r²SCAN+rVV10 predicts that La4SiBiTe2 (P2/m) has a C44 of 49.0 GPa, a C55 of 47.1 GPa, a C66 of 34.0 GPa, a C15 of -19.3 GPa, a C25 of 19.6 GPa and a C35 of -0.8 GPa. r²SCAN gives RaAlSi5O2N7 (P1, No. 1) an average electron effective mass of 0.42 m_0. r²SCAN predicts that Rb2In2SnO6 (rubidium indium tin oxide) (C2/m, No. 12) has a Sn 5s electron count per atom (filled states) of 0.7, a centroid of the occupied Sn 5s PDOS (E_VBM = 0) of -5.49 eV, a Sn 5p electron count per atom (filled states) of 0.9, a centroid of the occupied Sn 5p PDOS (E_VBM = 0) of -2.93 eV, an O 2p electron count per atom (filled states) of 5.0 and a centroid of the occupied O 2p PDOS (E_VBM = 0) of -1.55 eV. r²SCAN gives Y3MgRuIr2Zn2 (Amm2) a D(E_F) of 0.35 per eV per atom. r²SCAN+rVV10 shifted to the HSE06 gap gives CeHg3Se2F6 (C2/m, No. 12) a computed blueshift of the absorption onset from the bandgap of 0.29 eV, a photon energy hν at the 10 per micron onset of direct absorption of 3.51 eV, an α at 589 nm (direct transitions only) of 0.00 per μm and a limiting efficiency of a 0.5-micrometre-thick solar cell based on the direct absorption spectrum of 7.2 %. r²SCAN shifted to the HSE06 gap gives LiAlP4O12 (Pbcn) a static index of refraction (electronic only) of 1.53, an ε_∞ of 2.33, a refractive index at 589 nm of 1.53, a long-wavelength birefringence of 0.016, a birefringence value (Δn) at λ = 589 nm of 0.017 and an Abbe value of 89. r²SCAN gives Sr2MgAg intermetallic (P4/mmm, No. 123) (remark: metallic, and in good metals electrons carry most of the heat) a Pugh's ratio B/G of 2.11, a longitudinal wave velocity of 3.25 km/s, a S-wave velocity V_S of 1.75 km/s, a mean sound velocity v_m of 1.96 km/s, a Debye temperature (Θ_D) of 181 K and a lower limit of lattice thermal conductivity of 0.36 W/m-K. r²SCAN+U gives MgCoSn2V3(PO4)6 (P1) a mean atoms-in-molecules (AIM) basin volume for Mg of 5.1 Å³, a mean atoms-in-molecules (AIM) basin volume for Co of 9.7 Å³, a mean atoms-in-molecules (AIM) basin volume for Sn of 23.4 Å³, a mean atoms-in-molecules (AIM) basin volume for V of 7.6 Å³, a mean atoms-in-molecules (AIM) basin volume for P of 2.8 Å³ and a mean atoms-in-molecules (AIM) basin volume for O of 15.4 Å³. r²SCAN gives YFeSn3 (Amm2) an avg. Bader charge (Y) of 1.59 e, an avg. Bader charge (Fe) of -0.20 e and an avg. Bader charge (Sn) of -0.46 e. r²SCAN+rVV10 gives C10H8N2O (P-1, No. 2) an avg. Bader charge (C) of 0.31 e, an avg. Bader charge (H) of 0.09 e, an avg. Bader charge (O) of -1.18 e and an avg. Bader charge (N) of -1.29 e. r²SCAN predicts that HfTi5Zn6 intermetallic (Immm, No. 71) has a D(E_F) of 0.27 per eV per atom. r²SCAN gives MnAu4 (C2/m) a Mn local moment of 4.29 Bohr magnetons. In experiments on MnAu4 (I4/m), the ordered moment is 4.15 μB (for Mn, ordered alloy). r²SCAN gives YScPd2 intermetallic (P4/mmm, No. 123) a volume-normalised absorption cross-section of a small spherical particle in water over 400–700 nm of 32 μm²/μm³ and a volume-normalised absorption cross-section of a small spherical particle in water over 700–1350 nm of 7.3 μm²/μm³. r²SCAN+rVV10 predicts that YBi2Cu2O4Te2 (I4/mmm, No. 139) has a mean atomic volume of 18.1 Å³/atom. r²SCAN gives Mg6PtIn2 (P-62m) (remark: metallic, and in good metals electrons carry most of the heat) a Pugh's ratio B/G of 2.06, a longitudinal wave velocity of 4.06 km/s, a S-wave velocity V_S of 2.20 km/s, a mean sound velocity v_m of 2.46 km/s, a Debye temperature (Θ_D) of 265 K and a lower limit of lattice thermal conductivity of 0.62 W/m-K. r²SCAN+U predicts that NiCr2TiO6 (nickel chromium titanium oxide) (R3, No. 146) has a bulk modulus B_0 of 221 GPa. r²SCAN+rVV10 predicts that Sb(SeO3)F (P21/m, No. 11) has a ΔE(VB1–VB2) of 0.00 eV. r²SCAN predicts that MnNiP4 (manganese nickel phosphide) (P2/m, No. 10) has a bulk resistivity times mean free path along the axis where the product is largest of 208 ×10⁻¹⁶ Ω m². r²SCAN+rVV10 gives KI2 (potassium iodide) (C2/m, No. 12) a C11 of 32.9 GPa, a C12 of 3.7 GPa, a C13 of 5.0 GPa, a C22 of 17.4 GPa, a C23 of 9.0 GPa and a C33 of 14.5 GPa. r²SCAN+rVV10 gives HgSe (mercury selenide) (P42/mnm, No. 136) a Fermi-level density of states g(E_F) in the presence of SOC of 0.009 per eV per atom. r²SCAN+rVV10 shifted to the HSE06 gap gives PdPtCl6 (palladium platinum chloride) (C2/m, No. 12) a RI at 589 nm (along c) of 2.69, an index of refraction for b-polarized light (589 nm) of 3.01 and a n(589 nm) for E ⊥ bc of 3.57. r²SCAN predicts that MgBe2P2 (magnesium beryllium phosphide) (P-3m1, No. 164) has an elastic shear modulus of 64.4 GPa, an E-modulus of 157 GPa, a Poisson ratio of 0.22, a D_calc of 2.43 g/cm^3, a bulk modulus of elasticity of 93.6 GPa and a universal anisotropy factor A_U of 0.45. r²SCAN+rVV10 predicts that Ag7Te3Se (Cm, No. 8) has a distance between the nearest silver and selenium atoms of 2.66 Å and a distance between the nearest silver and tellurium atoms of 2.77 Å. r²SCAN predicts that Ca2AuZn4Ge3 (calcium gold zinc germanide) (P-4m2, No. 115) has a R(450 nm) of 53 %, a R(550 nm) of 49 %, a R(633 nm) of 43 % and a R(650 nm) of 43 %.